First-principles data

tetragonal Hf-Pt-Cu compound HfPtCu (space group I4mm)
functional: DFT-r2SCAN
states at the Fermi level: 0.33 per eV per atom

monoclinic sodium uranium neptunium sulfide (Na$_3$U$_2$NpS$_6$) (space group C2/m)
functional: DFT-r2SCAN
electrons per atom (filled shells, S 3p): 4.7
band centre from the Fermi level (filled shells, S 3p): -4.04 eV